DFT results

| formula | symmetry | method | result |
|---|---|---|---|
| cubic Pt7Sn | Fm-3m, No. 225 | DFT-r2SCAN | depth of absorption at 30.4 nm by TDDFT 8.8 nm; depth of absorption at 58.4 nm by TDDFT 4.6 nm; reflectance at 30.4 nm by TDDFT 3 %; reflectance at 58.4 nm by TDDFT 24.4 % |
| orthorhombic OsSi2 | Cmce, No. 64 | DFT-r2SCAN | depth of absorption at 30.4 nm by TDDFT 31.7 nm; depth of absorption at 58.4 nm by TDDFT 10.2 nm; reflectance at 30.4 nm by TDDFT 0.66 %; reflectance at 58.4 nm by TDDFT 36.9 % |
| monoclinic LiGd2RuO6 | P2_1/c, No. 14 | DFT-r2SCAN | depth of absorption at 30.4 nm by TDDFT 12.1 nm; depth of absorption at 58.4 nm by TDDFT 8.0 nm; reflectance at 30.4 nm by TDDFT 2.54 %; reflectance at 58.4 nm by TDDFT 8.2 % |
| FeSi | Pm-3m | DFT-r2SCAN | depth of absorption at 30.4 nm by TDDFT 26.5 nm; depth of absorption at 58.4 nm by TDDFT 7.1 nm; reflectance at 30.4 nm by TDDFT 0.80 %; reflectance at 58.4 nm by TDDFT 36.0 % |
| GdRh | Pm-3m | DFT-r2SCAN | depth of absorption at 30.4 nm by TDDFT 17.8 nm; depth of absorption at 58.4 nm by TDDFT 13.9 nm; reflectance at 30.4 nm by TDDFT 1.54 %; reflectance at 58.4 nm by TDDFT 2.7 % |
| monoclinic Gd2Mo3O12 | C2/c, No. 15 | DFT-r2SCAN | depth of absorption at 30.4 nm by TDDFT 15.2 nm; depth of absorption at 58.4 nm by TDDFT 10.2 nm; reflectance at 30.4 nm by TDDFT 0.94 %; reflectance at 58.4 nm by TDDFT 4.93 % |
| monoclinic Zr5N6 | C2/m, No. 12 | DFT-r2SCAN | depth of absorption at 30.4 nm by TDDFT 6.8 nm; depth of absorption at 58.4 nm by TDDFT 8.5 nm; reflectance at 30.4 nm by TDDFT 7.34 %; reflectance at 58.4 nm by TDDFT 16.3 % |
| rhombohedral ZrNb3C4 | R-3m, No. 166 | DFT-r2SCAN | depth of absorption at 30.4 nm by TDDFT 7.0 nm; depth of absorption at 58.4 nm by TDDFT 6.5 nm; reflectance at 30.4 nm by TDDFT 3.34 %; reflectance at 58.4 nm by TDDFT 33.2 % |
| 5H-CaAlSi | - | DFT-r2SCAN | depth of absorption at 30.4 nm by TDDFT 29.6 nm; depth of absorption at 58.4 nm by TDDFT 147.9 nm; reflectance at 30.4 nm by TDDFT 0.81 %; reflectance at 58.4 nm by TDDFT 0.80 % |
| cubic AlCr4S8 | F-43m, No. 216 | DFT-r2SCAN | depth of absorption at 30.4 nm by TDDFT 124.2 nm; depth of absorption at 58.4 nm by TDDFT 11.9 nm; reflectance at 30.4 nm by TDDFT 0.18 %; reflectance at 58.4 nm by TDDFT 18.1 %; depth of absorption at 30.4 nm over that at 58.4 nm 10.4 |
| cubic NaEuIrH6 | F-43m, No. 216 | DFT-r2SCAN | depth of absorption at 30.4 nm by TDDFT 24.6 nm; depth of absorption at 58.4 nm by TDDFT 15.8 nm; reflectance at 30.4 nm by TDDFT 0.65 %; reflectance at 58.4 nm by TDDFT 2.37 % |
| RbBiSiS4 | P21/c | DFT-r2SCAN | depth of absorption at 30.4 nm by TDDFT 81.7 nm; depth of absorption at 58.4 nm by TDDFT 16.3 nm; reflectance at 30.4 nm by TDDFT 0.19 %; reflectance at 58.4 nm by TDDFT 5.5 % |
| Al5Te4Se4 | F-43m | DFT-r2SCAN | depth of absorption at 30.4 nm by TDDFT 162.8 nm; depth of absorption at 58.4 nm by TDDFT 37.5 nm; reflectance at 30.4 nm by TDDFT 0.08 %; reflectance at 58.4 nm by TDDFT 4.7 % |
| monoclinic Sr2HoMoO6 | P2_1/c, No. 14 | DFT-r2SCAN | depth of absorption at 30.4 nm by TDDFT 11.4 nm; depth of absorption at 58.4 nm by TDDFT 10.8 nm; reflectance at 30.4 nm by TDDFT 2.73 %; reflectance at 58.4 nm by TDDFT 4.24 % |
| hexagonal URuSb | P-62m, No. 189 | DFT-r2SCAN | depth of absorption at 30.4 nm by TDDFT 18.1 nm; depth of absorption at 58.4 nm by TDDFT 12.1 nm; reflectance at 30.4 nm by TDDFT 0.87 %; reflectance at 58.4 nm by TDDFT 5.3 % |
| cubic double perovskite Ba2YIrO6 | - | DFT-r2SCAN | depth of absorption at 30.4 nm by TDDFT 18.5 nm; depth of absorption at 58.4 nm by TDDFT 5.2 nm; reflectance at 30.4 nm by TDDFT 1.94 %; reflectance at 58.4 nm by TDDFT 14.7 % |
| monoclinic La2ZnIrO6 | P2_1/c, No. 14 | DFT-r2SCAN | depth of absorption at 30.4 nm by TDDFT 14.8 nm; depth of absorption at 58.4 nm by TDDFT 7.3 nm; reflectance at 30.4 nm by TDDFT 2.22 %; reflectance at 58.4 nm by TDDFT 8.5 % |
| orthorhombic BaMnTe2 | Pnma, No. 62 | DFT-r2SCAN | depth of absorption at 30.4 nm by TDDFT 68.1 nm; depth of absorption at 58.4 nm by TDDFT 15.0 nm; reflectance at 30.4 nm by TDDFT 0.11 %; reflectance at 58.4 nm by TDDFT 4.7 % |
| monoclinic MgFe2Mo2O8Cl2 | C2/m, No. 12 | DFT-r2SCAN | depth of absorption at 30.4 nm by TDDFT 26.2 nm; depth of absorption at 58.4 nm by TDDFT 12.3 nm; reflectance at 30.4 nm by TDDFT 0.29 %; reflectance at 58.4 nm by TDDFT 4.66 % |
| Cu3Nb2O8 | P-1 | DFT-r2SCAN | depth of absorption at 30.4 nm by TDDFT 11.6 nm; depth of absorption at 58.4 nm by TDDFT 9.3 nm; reflectance at 30.4 nm by TDDFT 1.2 %; reflectance at 58.4 nm by TDDFT 6.6 % |
| orthorhombic Mg3WN4 | Pmn2_1, No. 31 | DFT-r2SCAN | depth of absorption at 30.4 nm by TDDFT 44.1 nm; depth of absorption at 58.4 nm by TDDFT 15.4 nm; reflectance at 30.4 nm by TDDFT 0.20 %; reflectance at 58.4 nm by TDDFT 5.65 % |
| monoclinic LiLa2RuO6 | P2_1/c, No. 14 | DFT-r2SCAN | depth of absorption at 30.4 nm by TDDFT 18.2 nm; depth of absorption at 58.4 nm by TDDFT 7.3 nm; reflectance at 30.4 nm by TDDFT 1.83 %; reflectance at 58.4 nm by TDDFT 8.5 % |
| hexagonal Ti5Si3C | P6_3/mcm, No. 193 | DFT-r2SCAN | depth of absorption at 30.4 nm by TDDFT 11.3 nm; depth of absorption at 58.4 nm by TDDFT 24.5 nm; reflectance at 30.4 nm by TDDFT 1.13 %; reflectance at 58.4 nm by TDDFT 12.2 % |
| orthorhombic ZrMoMn | Imma, No. 74 | DFT-r2SCAN | depth of absorption at 30.4 nm by TDDFT 9.0 nm; depth of absorption at 58.4 nm by TDDFT 12.6 nm; reflectance at 30.4 nm by TDDFT 2.04 %; reflectance at 58.4 nm by TDDFT 10.0 % |
| cubic Ru2CrGe | Fm-3m, No. 225 | DFT-r2SCAN | depth of absorption at 30.4 nm by TDDFT 20.4 nm; depth of absorption at 58.4 nm by TDDFT 6.3 nm; reflectance at 30.4 nm by TDDFT 0.70 %; reflectance at 58.4 nm by TDDFT 19.8 % |
| cubic CuZr4S8 | F-43m, No. 216 | DFT-r2SCAN | depth of absorption at 30.4 nm by TDDFT 18.7 nm; depth of absorption at 58.4 nm by TDDFT 14.9 nm; reflectance at 30.4 nm by TDDFT 0.76 %; reflectance at 58.4 nm by TDDFT 13.3 % |
| tetragonal DyIr2Si2 | P4/nmm, No. 129 | DFT-r2SCAN | depth of absorption at 30.4 nm by TDDFT 14.3 nm; depth of absorption at 58.4 nm by TDDFT 11.6 nm; reflectance at 30.4 nm by TDDFT 2.12 %; reflectance at 58.4 nm by TDDFT 14.5 % |
| orthorhombic Sc2AlB6 | Pbam, No. 55 | DFT-r2SCAN | depth of absorption at 30.4 nm by TDDFT 9.1 nm; depth of absorption at 58.4 nm by TDDFT 12.8 nm; reflectance at 30.4 nm by TDDFT 2.5 %; reflectance at 58.4 nm by TDDFT 24.4 % |
| tetragonal BeZnSi2P4 | I-4, No. 82 | DFT-r2SCAN | depth of absorption at 30.4 nm by TDDFT 117.9 nm; depth of absorption at 58.4 nm by TDDFT 32.4 nm; reflectance at 30.4 nm by TDDFT 0.20 %; reflectance at 58.4 nm by TDDFT 9 % |
| tetragonal NbO(AsO4) | P4/n, No. 85 | DFT-r2SCAN | depth of absorption at 30.4 nm by TDDFT 12.5 nm; depth of absorption at 58.4 nm by TDDFT 8.3 nm; reflectance at 30.4 nm by TDDFT 1.2 %; reflectance at 58.4 nm by TDDFT 9 % |
| GaAlP2 | P-4m2 | DFT-r2SCAN | depth of absorption at 30.4 nm by TDDFT 127.2 nm; depth of absorption at 58.4 nm by TDDFT 44.1 nm; reflectance at 30.4 nm by TDDFT 0.14 %; reflectance at 58.4 nm by TDDFT 5.5 % |
| rhombohedral Au12TlSn6 | R-3, No. 148 | DFT-r2SCAN | depth of absorption at 30.4 nm by TDDFT 10.9 nm; depth of absorption at 58.4 nm by TDDFT 11.8 nm; reflectance at 30.4 nm by TDDFT 1.34 %; reflectance at 58.4 nm by TDDFT 4.4 %; depth of absorption at 30.4 nm over that at 58.4 nm 0.93 |